Computed values

* GaIn3BAs5 (Cm): DFT-r2SCAN computed band gap Eg 0.22 eV